DFT results

compound; symmetry; case; theory; remark; result; experiment
AlInMgTe4; I-4; -; PET-OMat-S (machine-learned potential); without LO-TO splitting; highest-frequency Γ mode without LO–TO splitting 309 1/cm; -
infinite-layer CuO2Sr; -; under uniaxial strain of +1.5% in the [100] direction; DFT (r2SCAN); -; "c 3.443 Å; D_calc 5.743 g cm⁻³; average nearest-neighbor distance 2.114 Å; shortest Cu–neighbor distance in the first coordination shell 1.940 Å; d_max from Cu to its first coordination shell 1.982 Å; ⟨ε_⊥⟩ -0.419 %"; "unstrained CuO2Sr (Cmcm): density = 5.32 g/cm³ (single crystal, X-ray density); unstrained CuO2Sr (tetragonal, P4/mmm): a = 3.93, c = 3.43 Å"
B2GeO6Zn; R-3; -; rMGGAC; doubtful; orientationally averaged effective hole mass (harmonic average) 1.724 mₑ; -
F6FeRh; R-3; -; hybrid DFT (HSE06); -; maximum spin magnetic moment on a single atom 4.262 Bohr magnetons; -